DFT results

[GGA-PBEsol] triclinic InGaV2O8 [P-1], m/n superlattice, m = 2, n = 2 (remark: doubtful): hole effective mass (harmonic mean over directions) = 5.614 m_e
[SCAN] tetragonal HfInN2 [P4/mmm], m/n superlattice, m = 1, n = 1: formation energy = -0.73 eV per atom